TaBiOF6 [P21, #4]; r²SCAN; density: 5.99 g/cm³; energy above competing phases: 24 meV/atom; cohesive energy: 5.08 eV/atom
Nd2Pb2O7 [Fd-3m, #227]; r²SCAN; density: 8.38 g/cm³; energy above competing phases: -105 meV/atom
LiCa3NbN4 [I41/a]; r²SCAN; density: 3.08 g/cm³; energy above competing phases: 67 meV/atom; cohesive energy: 4.89 eV/atom
Bi2O2BrCl3 [Cm, #8]; r2SCAN+rVV10; density: 6.10 g/cm³; energy above competing phases: 29 meV/atom; cohesive energy: 3.16 eV/atom
sodium tribromide [R-3m, #166]; r²SCAN; density: 3.09 g/cm³; energy above competing phases: 30 meV/atom; cohesive energy: 2.14 eV/atom
K2Sb2B2O7 [P-3m1, #164]; r2SCAN+rVV10; density: 4.34 g/cm³; energy above competing phases: 13 meV/atom; cohesive energy: 5.17 eV/atom
ScNiC [P42/mmc]; r2SCAN+rVV10; density: 4.97 g/cm³; energy above competing phases: 47 meV/atom; cohesive energy: 6.08 eV/atom; states at Fermi level: 0.40 per eV per atom
Sc2CaS4 [Pnma, #62]; r²SCAN; density: 2.93 g/cm³; energy above competing phases: -1 meV/atom; cohesive energy: 5.41 eV/atom
Rh6MgSr4Sb6 [Im-3m, #229]; r²SCAN; density: 7.53 g/cm³; energy above competing phases: 60 meV/atom; cohesive energy: 4.12 eV/atom; states at Fermi level: 0.32 per eV per atom
Cu2CaNaSb2 [P-3m1, #164]; r²SCAN; density: 4.98 g/cm³; energy above competing phases: 38 meV/atom; cohesive energy: 3.18 eV/atom; states at Fermi level: 0.28 per eV per atom
SnK2As2S6 [P-3, #147]; rev-vdW-DF2; density: 3.18 g/cm³; energy above competing phases: -26 meV/atom [experimental value: SnK2As2S6 (phase not stated): density 3.18 g/cm³ (calculated from X-ray cell)]
ZrICl [C2/m, #12]; r2SCAN+rVV10; density: 5.20 g/cm³; energy above competing phases: 26 meV/atom; cohesive energy: 4.43 eV/atom